First-principles data

At the the learned potential PET-OMATPES, at its own relaxed structure and not DFT's level, HfNi₂N [C2/m, no. 12] shows a mean atomic volume of the MLFF-optimized structure of 11.35 Å3/atom, an E_f (MLIP energies, MLIP-relaxed geometries) of -0.916 eV atom⁻¹ and a formation energy with respect to competing phases, with relaxations and energies from the same ML interatomic potential of 71 meV per atom.

According to the learned potential PET-MAD, at its own relaxed structure and not DFT's, RuP₃ [Pnma, no. 62] has a mean atomic volume of the MLFF-optimized structure of 15.82 Å3/atom, an E_f (MLIP energies, MLIP-relaxed geometries) of -0.544 eV atom⁻¹ and a formation energy with respect to competing phases, with relaxations and energies from the same ML interatomic potential of 56 meV per atom.

According to the learned potential PET-MAD, at its own relaxed structure and not DFT's, Ba₂LuO₅ [P-1, no. 2] has a mean atomic volume of the MLFF-optimized structure of 16.29 Å3/atom, an E_f (MLIP energies, MLIP-relaxed geometries) of -2.662 eV atom⁻¹ and a formation energy with respect to competing phases, with relaxations and energies from the same ML interatomic potential of 98 meV per atom.

At the the learned potential PET-OMATPES, at its own relaxed structure and not DFT's level, Mn2SnSiO6 [Pnma] shows a mean atomic volume of the MLFF-optimized structure of 12.02 Å3/atom, an E_f (MLIP energies, MLIP-relaxed geometries) of -2.198 eV atom⁻¹ and a formation energy with respect to competing phases, with relaxations and energies from the same ML interatomic potential of 65 meV per atom.